a free-standing (11-20) film of 10 cation layers cut from wurtzite (P63mc) GaN (at +2% biaxial strain, bare) was studied in r²SCAN+rVV10 (remark: the same calculation in HSE06 missed its lab check; the k-mesh can miss a band edge), where its bulk-referenced ionization potential (average of the two surfaces) equals 5.99 eV.
H₃PO₄-mediated Si–O bond scission in the SiO₂ model cluster SiF₃-OSi(OH)₃ in water (3 extra explicit H2O, [etchant] = 1 M, associative pathway) was studied in ωB97M-V/SMD//B3LYP-D4 (remark: this method missed its lab check), where its electronic energy of the adduct (third intermediate) referenced to the infinitely separated reactants equals -59.9 kJ mol⁻¹, its Eel(TS4, H transfer) − Eel(separated reactants) equals -38.9 kJ mol⁻¹, its IM4 adduct electronic energy relative to the sum of the isolated reactant energies equals -45.4 kJ mol⁻¹, its TS5 electronic energy for the Si–O scission step referenced to the reactants at infinite separation equals -39.3 kJ mol⁻¹ and its relative electronic energy of the product complex (separated reactants set to zero) equals -51.0 kJ mol⁻¹.
An O atom (bonded to 1 In and 3 Zn at 1.91 to 2.14 Å) in amorphous InGaZnO4 of low density (5.53 g/cm³) (defect-free, quenched sample 1) was studied in HSE06 on r²SCAN geometries (remark: such values missed their lab check; a learned potential made the glass; the sign means little, as η is near 1), where its ¹⁷O C_Q equals 2.51 MHz.
An O atom (bonded to 2 In and 2 Zn at 2.01 to 2.27 Å) in amorphous ternary oxide containing indium and zinc in a mole ratio of 1 to 5 (quenched, defect-free, sample ID 1) was studied in LAK on r²SCAN geometries (remark: such values missed their lab check; a learned potential made the glass), where its ¹⁷O C_Q equals -2.61 MHz.
The reaction [C4H7O2]* + Hf(NMe2)4 → NMe2* + [C4H7O2]Hf(NMe2)3 (Hf(NMe2)4 = tetrakis(dimethylamido)hafnium) at a full inhibitor layer of butanoic acid (bound by nPrCOOH + OH* → C4H7O2* + H2O; 3.4 per nm²), less one molecule per cell, on a-SiO₂ with a surface OH coverage of 4.1 per nm² (10 Pa gas pressure, 1.45 nm² cell) was studied in transition-state theory on optB88-vdW//r²SCAN+rVV10 (remark: not checked against measurements; a higher saddle may lie on the way; an unconfirmed saddle; one patch of a glass that a learned potential made; the slab has a lower form; with estimated vibrations), where its decadic logarithm of the rate coefficient in s⁻¹ for reaction out of the adsorbed state at 250 °C equals 1.2.
As(Al) in α-Al₂O₃ (charge state -2, off-center As, free-carrier scattering neglected, defect concentration 1×10²⁰ cm⁻³) was studied in r²SCAN + T-matrix and Boltzmann transport (remark: this method missed its lab check on dopants that give free carriers; the defect's scattering is probably a little low), where its mode-averaged phonon-defect scattering rate at 2 THz with only the interatomic force constants (IFCs) perturbed equals 2.1 ns⁻¹, its mode-averaged phonon-defect scattering rate at 3 THz with only the interatomic force constants (IFCs) perturbed equals 12 ns⁻¹, its mode-averaged phonon-defect scattering rate at 4 THz with only the interatomic force constants (IFCs) perturbed equals 110 ns⁻¹, its mode-averaged phonon-defect scattering rate at 6 THz with only the interatomic force constants (IFCs) perturbed equals 260 ns⁻¹, its mode-averaged phonon-defect scattering rate at 8 THz with only the interatomic force constants (IFCs) perturbed equals 240 ns⁻¹ and its mode-averaged phonon-defect scattering rate at 12 THz with only the interatomic force constants (IFCs) perturbed equals 260 ns⁻¹.
RhSn₄ (I4₁/acd) (relaxed using the r2SCAN functional) was studied in GGA-PBEsol, where its Fermi velocity averaged over the Fermi surface equals 6.39 ×10⁵ m/s.
Within transition-state theory on HSE06-D3(BJ)//r²SCAN+rVV10, the reaction NH2* + APTES → C9H22NO3Si* + NH3 (APTES = (3-aminopropyl)triethoxysilane) on amorphous Si3N4 with 4.3 NH2 and 4.3 NH per nm² (1.16 nm² cell, gas at 10 Pa) (remark: r2SCAN+rVV10 missed its lab check on sticking probabilities; crowded by its periodic images; its edge-sharing tetrahedra may be unusually reactive; one patch of a glass that a learned potential made; the slab has a lower form; with estimated vibrations) is found to have a log10(r_net / s⁻¹) per site at 150 °C, competing reactions neglected of -6.0, a log10(r_net / s⁻¹) per site at 250 °C, competing reactions neglected of -5.3, a log10(r_net / s⁻¹) per site at 350 °C, competing reactions neglected of -4.9 and a log10(r_net / s⁻¹) per site at 450 °C, competing reactions neglected of -4.6.
Within r²SCAN+rVV10, the reaction O-H* + HfCp(NMe2)3 → O-Hf(C5H5)(NMe2)2* + HNMe2 (HfCp(NMe2)3 = (cyclopentadienyl)tris(dimethylamido)hafnium) at a full inhibitor layer of aniline (bound by aniline + OH* → C6H6N* + H2O; 4.2 per nm²) on a-HfO₂ with a surface OH coverage of 6.7 per nm² (1.19 nm² supercell) (remark: not checked against measurements; a surface atom is drawn up, over an unknown barrier; an unconfirmed saddle; one patch of a glass that a learned potential made) is found to have a TS energy relative to separated reactants of 1.67 eV, an activation barrier from the adsorbed state of 2.40 eV and an inhibitor-induced shift in transition-state energy (inhibited minus uninhibited surface, each at its best site) of 3.40 eV.
the gas-phase ion-pair formation e⁻ + SeH(SMe) → SeH⁻ + SMe⁺ + e⁻ was studied in B2GP-PLYP-D3(BJ)//ωB97X-D3(BJ) (remark: not checked against measurements), where its 0 K thermochemical limit for the reaction equals 9.35 eV.
the gas-phase ion-pair formation e⁻ + GeMe(NH2)2 → GeMe(NH2)⁺ + NH2⁻ + e⁻ was studied in r²SCAN-D4//ωB97X-D3(BJ) (remark: not checked against measurements), where its 0 K thermochemical limit for the reaction equals 9.42 eV.
A Si dangling bond (backed by three Si, a centre of the Pb family) near the interface of Si(001)/SiO₂ interface, model 2 (1.1 Å into the Si from interface 1, total charge 0, reaction: Si-H → H in one of that atom's back bonds) was studied in r²SCAN (remark: one path at one site in one model; the same calculation in HSE06 missed its lab check), where its activation energy of the forward reaction equals 1.61 eV, its activation energy for the reverse reaction, Ea,r equals 0.18 eV and its ΔE = E_final − E_initial equals 1.43 eV.
the reaction GeH₃(OH)(g) + e⁻ → GeH₃⁺(g) + OH⁻(g) + e⁻ was studied in ωB97M-V//ωB97X-D3(BJ) (remark: not checked against measurements), where its 0 K thermochemical limit for the reaction equals 10.39 eV.
Within HSE06 on r²SCAN geometries, a Zn atom (bonded to 4 O; 3.82 Å from the defect) at interstitial H (charge -1; as H on metal; nearest metals In at 1.8 Å, In at 2.3 Å, In at 2.4 Å, Zn at 2.7 Å and In at 3.4 Å) in amorphous In-Ga-Zn-O (In:Ga:Zn = 5:1:3) (remark: such values missed their lab check; a learned potential made the glass; usually not the lowest form at this charge; includes a lasting rearrangement of the glass) is found to have a zinc-67 quadrupolar coupling C_Q of 18.4 MHz.
Within r²SCAN+rVV10, Ir single atom on defective free-standing 1H-WSe₂ monolayer with one missing W atom (at its most stable site) is found to have a height relative to the layer mid-plane (negative below) of 0.00 angstrom, a QTAIM charge of Ir of 0.08 e, a Hirshfeld magnetic moment of Ir of 0.18 Bohr magnetons, a total spin moment of the cell of 1 Bohr magnetons, a distance of closest approach between Ir and Se atoms of 2.45 angstrom and a distance of closest approach between Ir and W atoms of 3.06 angstrom.
Within RPBE, Nᵢ in PtSi (Pnma) (remark: not checked against measurements; the crystal distorts easily, so it may depend on the cell; a host atom left its site as it relaxed) is found to have a formation energy relative to the most stable N site in the extreme Pt-rich limit, where a native defect has zero formation energy of 1.47 eV, a formation energy relative to the most stable N site in the extreme Si-rich limit, where a native defect has zero formation energy of 2.05 eV and an E_f − E_f,min for N sites at mid-range chemical potentials of 1.76 eV.